Calculated properties

Within PET-OMat-S (machine-learned potential), Pb3In3Cu4Ti6 (#38) (remark: doubtful: the cell and its end members may not have kept one structure) is found to have an energy of mixing from Ti3Cu2In3 and Ti3Cu2Pb3 in the P-62m structure of 1.355 meV/atom.